Simulation summary

hybrid DFT (HSE06) run on rutile TiO2 (space group P42/mnm), Pt on Ti's site, charge +1, spin 1/2, about C1 symmetry, nucleus: Ti with 6 O at 1.82 to 2.12 Å, 2.12 Å from the atom with the most spin (remark: hardly checked against measurements for such a metal) finished: smallest-magnitude principal value of the ⁴⁷Ti hyperfine tensor = 1.67 MHz, principal value of A(⁴⁷Ti) with the second-largest magnitude = 2.09 MHz, largest-magnitude principal value of the ⁴⁷Ti hyperfine tensor = 2.23 MHz, core-polarization contribution to the ⁴⁷Ti isotropic hyperfine coupling = -0.58 MHz